DFT results

According to RPBE, the vacancy-N pair (Vac_Os–N_i) in AlOs (Pm-3m) (remark: not checked against measurements; a lower pair with a displaced host atom isn't counted) has a defect formation energy relative to the lowest-energy N site at the Os-rich limit where a native defect becomes spontaneous of 1.22 eV, a defect formation energy relative to the lowest-energy N site at the Al-rich limit where a native defect becomes spontaneous of 0.24 eV and a formation energy relative to the most stable N site, at the midpoint of the chemical potential range of 0.73 eV.

At the r²SCAN on HSE06 geometries level, the P-La pair (P_Si–La_Hf) in HfSiO4 (I4_1/amd) (charge -1, spin 1/2, about C1 symmetry, nucleus: O with 1 P at 1.68 Å and 2 Hf at 2.11 to 2.18 Å, 1.68 Å from the atom with the most spin) (remark: this charge is never the stable one; in a test radical the isotropic part was over 25% off the all-electron value) shows an isotropic hyperfine parameter a for ¹⁷O of -134 MHz and an electron–nuclear dipolar coupling constant T for ¹⁷O (A∥ = A_iso + 2T) of -24.7 MHz.

At the rev-vdW-DF2 level, CH2CO on Ir(100) (remark: this method missed its lab check) shows an adsorbate binding energy (negative = attractive) of -2.39 eV and a formation energy (gas-phase references: CH4, H2O, H2) of 1.47 eV.

According to harmonic transition-state theory on r²SCAN+rVV10//rev-vdW-DF2, the reaction Co(CH3CH(CH2)CH3)(tmeda)Cl* → Co(CH3C(CH2)CH3)(tmeda)Cl* + H* on Al/Co-terminated CoAl(110) (tmeda: tetramethylethylenediamine) (remark: the same calculation in rev-vdW-DF2 missed its lab check on barriers; a bond is so stretched that an adsorbate may be little more than its pieces; the energy of spin polarization is rev-vdW-DF2's; may be too high, as its change with spin is borrowed; the barrier may be far too high, as the path may not begin at the reactant's lowest pose; the slab's lower magnetic state isn't used) has a decadic logarithm of the forward rate coefficient in s⁻¹ at 200 °C of 5.6, a decadic logarithm of the forward rate coefficient in s⁻¹ at 300 °C of 6.9, a decadic logarithm of the forward rate coefficient in s⁻¹ at 400 °C of 7.8 and a log10 of the reverse rate constant in s⁻¹ at 300 °C, per site at unit coverages of 3.2.

At the r²SCAN+rVV10 level, one Ar atom in amorphous MgAl2O4 network (static, min.-energy site, 1 cell, d(center–nearest atom) = 2.15 Å in pristine glass, min. contact d(Ar···O) = 2.59 Å) (remark: a learned potential made the glass; bonds of the glass change) shows a q_Bader(Ar) of -0.07 e, a largest shift in position of a host atom of 0.58 Å and a glass strain energy of 0.67 eV.

According to DFT-HSE06, Nb on Zr's site next to interstitial F in monoclinic ZrO2 (P21/c) (charge -1, spin 1/2, about C1 symmetry, nucleus: Nb with 7 O at 1.97 to 2.39 Å, part of the defect and with the most spin) has a net unpaired spin inside the atomic Voronoi polyhedron of 0.771 electrons, a s-orbital spin population in the atom's PAW sphere of 0.007 electrons, a Np↑ − Np↓ in the atom's PAW sphere of 0.008 electrons and a d-projected spin magnetization within the atom's PAW sphere of 0.742 electrons.

According to optB88-vdW//rev-vdW-DF2, CH3 adsorbed on Al-terminated RuAl(100) precovered with 2.5 (EtCp) per nm² (1.61 nm² cell) (remark: the same calculation in rev-vdW-DF2 missed its lab check on clean surfaces; the layer rearranges into a higher form than its reference, and a lower one may exist; the search may have missed a lower arrangement of the layer) has an adsorbate binding energy (negative = attractive) of -2.07 eV.

At the DFT-r2SCAN level, the Ar interstitial (Ar_i) in wurtzite BeO (P6_3mc) (remark: may be far off, from a poor partition) shows a net atomic charge of Ar from Bader analysis, defect charge state 0 of -0.14 e, a net atomic charge of Ar from Bader analysis, defect charge state -2 of -0.12 e and a net atomic charge of Ar from Bader analysis, defect charge state -4 of -0.19 e.

According to DFT-HSE06, the Cu-Sn pair (Cu_i–Sn_Hf) in monoclinic HfO2 (charge +2, spin 1/2, about C1 symmetry, nucleus: O with 1 Cu at 1.91 Å, 2 Hf at 2.15 to 2.21 Å and 1 Sn at 2.17 Å, 1.91 Å from the atom with the most spin) (remark: the sign means little, as η is near 1) has a ¹⁷O quadrupolar coupling constant CQ of -3.28 MHz and a ηQ of 0.95.

At the r²SCAN+rVV10 level, CO2 adsorbed on Si(100)-(2×1), with one F on each dimer atom (coverage 0.85 per nm², reacted: 1 of its O on 1 Si, its C on 1 Si, inserted into a surface bond, and in the surface 1 Si-Si bond opened) (remark: not checked against measurements; other products may be lower) shows a reactive chemisorption energy, gas-phase reference (negative = exothermic) of -0.68 eV.

At the RPBE//rev-vdW-DF2 level, the reaction Ru(acac)3* → Ru(acac)2* + acac* on Ru(10-15) precovered with 5.9 NH per nm² (1.69 nm² cell, acac: acetylacetonate) (remark: the layer rearranges into a higher form than its reference, and a lower one may exist; the search may have missed a lower arrangement of the layer; the clean surface was searched harder than the layer) shows a transition-state energy relative to that on the clean surface, both referenced to the gas phase of 3.07 eV.

According to ωB97X-D3(BJ), gaseous AsH(OiPr)2⁺ (doublet, cation of: diisopropoxyarsine) has a lowest Hirshfeld spin population on one isopropoxo ligand of 0.19 and a highest Hirshfeld spin population on one isopropoxo ligand of 0.21.

According to r²SCAN molecular dynamics, the recoil ejection of Br from the surface of initially adsorbate-free Cu(110) slab with Br added at an areal density of 11.2 nm⁻² (outermost Br atom with 2 Br-Cu bonds to the surface, recoil along the outward surface normal, 0.72 nm² cell, 0 K) (remark: not checked against measurements) has an outward kinetic energy of the emitted bromine atom far from the surface, estimated for a recoil of 4.446 eV of 0.12 eV and an outward kinetic energy of the emitted bromine atom far from the surface, estimated for a recoil of 5.486 eV of 1.36 eV.

At the DFT (LDA) level, wz-AlN:Ca,Ge with 4.17% Ca and 4.17% Ge as percentages of all cation sites (zero stress, single Al44Ca2Ge2N48 SQS, homogeneous polarization switching via the nonpolar h-BN-like phase) (remark: the same calculation in r2SCAN+rVV10 missed its lab check; real films switch at far lower fields) shows an intrinsic Ec from the steepest slope of the path (forward) of 28.7 MV/cm and an intrinsic Ec from the steepest slope of the path (backward) of 29.1 MV/cm.

According to DD-PBE0 on HSE06 geometries, the Mg-Ca pair (Mg_Ga–Ca_Ga) in GaN (charge -1, spin 1/2, about Cs symmetry, nucleus: Ca with 4 N at 2.21 to 2.26 Å, part of the defect, 2.23 Å from the atom with the most spin) (remark: the isotropic part lacks core polarization) has a ⁴³Ca Fermi-contact hyperfine constant of -17.5 MHz and an anisotropic ⁴³Ca hyperfine constant b (A∥ = a + 2b) of -7.39 MHz.

At the DFT-PBEsol level, Sn at the Mo(110)/bcc Ta(110) coincidence interface (one impurity atom per 0.63 nm², near-coincidence match of 9:8 surface cells, in-plane rotation 19.5°, misfit accommodated by straining the tantalum 1.1% and 1.1%) (remark: not checked against measurements; an idealized interface, with no sites tried inside the Ta; an atom of the conductor has entered the other material) shows a ΔE_seg for the most stable segregation site, bulk Mo substitutional reference (negative = attractive) of -0.05 eV.